DFT results

With PBEsol+DMFT, we obtain for Pb substituting for Ru in RuTlF6 (space group R-3) (1 in 4) a highest long-lived on-site d-electron moment in the paramagnetic (PM) phase of 2.661 μB and a largest instantaneous d-electron local moment of 2.871 μB.

Calculations on Te substituting for I in a sheet of Ca2MnI6 (1 in 24) with vdW-DF-C09 (remark: doubtful) yield an electron affinity χ of 5.36 eV.

With r2SCAN+D3(BJ), we obtain for a two-dimensional structure of monoclinic NbTi<sub>2</sub>Mo<sub>2</sub>S<sub>10</sub> (space group Cm) (1 layer) a density of states N(E) averaged over approximately E<sub>F</sub> ± 0.2 eV of 0.494 states/eV per atom.

Calculations on orthorhombic Pd<sub>8</sub>Al<sub>7</sub>Ga (space group Cmmm) (middle pair) with r2SCAN yield a density of states N(E) averaged over approximately E<sub>F</sub> ± 0.4 eV of 0.322 states/eV per atom and a pair interaction energy E<sub>int</sub> (negative values indicate attraction) of 0.001 eV.

Calculations on the point defect Bi<sub>Pb</sub> (site 2 of 2) in hexagonal PbO (space group P6<sub>3</sub>mc) (1 in 16) with MACE-MPA-0 (machine-learned potential) (remark: doubtful: it includes the strain energy of another functional's geometry) yield a substitution energy of 0.27 eV.

Calculations on YNb2Al4 (space group I4/mmm) with OFR2 yield a density of states N(E) averaged over approximately E<sub>F</sub> ± 0.4 eV of 0.595 states/eV per atom.

Calculations on the point defect Cd<sub>Ga</sub> (site 2 of 4) in trigonal In<sub>2</sub>Ga<sub>4</sub>P<sub>5</sub>As (space group P3m1) (1 in 16) with PBEsol yield a substitution energy of 1.18 eV.

Calculations on the point defect Vac<sub>Si</sub><sup>0</sup> (5-fold site) in orthorhombic ZrPd<sub>2</sub>Si<sub>2</sub> (space group Cmc2<sub>1</sub>) (30-atom cell, from the pure elements) with PET-OMat-S (machine-learned potential) yield a ΔE<sub>f</sub> of 1.79 eV.

Calculations on the (010) facet of monoclinic Ti<sub>2</sub>Se<sub>3</sub> (space group P2<sub>1</sub>/m) (7.0 Å film) with PBEsol yield a density of states N(E) averaged over approximately E<sub>F</sub> ± 0.2 eV of 0.588 states/eV per atom.

Calculations on the (10-10) facet of hexagonal ZrPd<sub>2</sub>Sb (space group P6<sub>3</sub>/mmc) (3.8 Å film) with BEEF-vdW yield a WF of 4.26 eV.

Calculations on BaLa2Co (space group R3m) with r2SCAN yield an elastic stiffness coefficient c<sub>13</sub> of 10.91 GPa, an elastic stiffness coefficient c<sub>33</sub> of 27.29 GPa, an elastic stiffness coefficient c<sub>44</sub> of 5.28 GPa, a Poisson's ratio (Hill) of 0.387, a longitudinal sound velocity v<sub>l</sub> (polycrystalline) of 2.259 km s⁻¹ and a transverse acoustic velocity v<sub>T</sub> in polycrystalline form of 0.972 km s⁻¹.

Calculations on orthorhombic MgSc<sub>5</sub>Cu<sub>3</sub>Ni<sub>3</sub> (space group Imm2) with optPBE-vdW yield a density of states N(E) averaged over approximately E<sub>F</sub> ± 0.4 eV of 0.679 states/eV per atom.

Calculations on Ti2PtSi2 (space group P4/mbm) with PET-MAD-S 1.6 (machine-learned potential) yield an elastic stiffness coefficient c<sub>44</sub> of 109.1 GPa, a Poisson's ratio (Hill) of 0.249, a longitudinal sound velocity v<sub>l</sub> (polycrystalline) of 5.993 km s⁻¹, a transverse acoustic velocity v<sub>T</sub> in polycrystalline form of 3.462 km s⁻¹ and a Θ<sub>D</sub> (elastic) of 466.3 K.

With HSE06, we obtain for a thin (110)-oriented layer of PtHg (about 8 Å thick, with Cd for the outermost Hg) a calculated band gap of 0.00 eV.

Calculations on a two-dimensional structure of MgSn<sub>3</sub>O<sub>4</sub> with PBEsol yield an IP of 5.03 eV.

With HSE06, we obtain for the point defect Zn<sub>Cu</sub><sup>0</sup> (13-fold site) in tetragonal TaCu<sub>3</sub>Zn<sub>2</sub> (space group P4/mmm) (24-atom cell, from the pure elements) (remark: doubtful: it includes the strain energy of another functional's geometry) a ΔE<sub>f</sub> of -0.01 eV.

With r2SCAN, we obtain for the (010) facet of monoclinic W<sub>2</sub>Mo<sub>2</sub>Co (space group Cm) (9.4 Å film) a density of states N(E) averaged over approximately E<sub>F</sub> ± 0.2 eV of 0.747 states/eV per atom, a spin polarisation near the Fermi level of 0.29 % and a largest on-site spin moment of 1.838 μB.

Calculations on cubic Cs<sub>2</sub>RbAlCl<sub>6</sub> (space group Fm-3m) with r2SCAN+D3(BJ) yield a calculated largest gap near E<sub>F</sub> of 5.564 eV and a calculated energy of the lowest unoccupied state relative to the highest occupied state of 5.564 eV.

With optB88-vdW, we obtain for the (311) facet of cubic PtAg<sub>3</sub> (space group Pm-3m) (3.6 Å film) (remark: doubtful: it includes the strain energy of another functional's geometry) a surface energy γ of 1.45 J/m^2.

Calculations on Tl substituting for Al in Y4RhAl (space group F-43m) (1 in 4) with PET-OMAD-S (machine-learned potential) yield a substitution energy of 0.01 eV.

With r2SCAN, we obtain for the point defect Cu<sub>Al</sub> in rhombohedral Mo<sub>3</sub>Co<sub>3</sub>Al<sub>2</sub> (space group R32) (1 in 8) a density of states N(E) averaged over approximately E<sub>F</sub> ± 0.4 eV of 0.854 states/eV per atom.

With MACE-MPA-0 (machine-learned potential), we obtain for hexagonal Sr<sub>2</sub>Zn<sub>6</sub>Ga<sub>3</sub> (space group P-62m) a compression modulus of 42 GPa.

Calculations on ScCoFeGe2 (space group I-4m2) with r2SCAN (remark: without LO-TO splitting) yield a highest-frequency Γ mode without LO–TO splitting of 346 1/cm.

With r2SCAN, we obtain for MnAg3Pt5 (space group Imm2) a density of states N(E) averaged over approximately E<sub>F</sub> ± 0.4 eV of 0.684 states/eV per atom, a spin polarisation near the Fermi level of -1.40 % and a largest on-site spin moment of 4.098 μB.